Within r²SCAN, the (20-1) surface of Sm2RhCu (P21/m) is found to have a surface energy γ of 1.03 J/m2.
The (10-1) face of monoclinic NiO₄Te (P2₁/c) was studied in r²SCAN, where its surface energy γ equals 1.13 J/m2.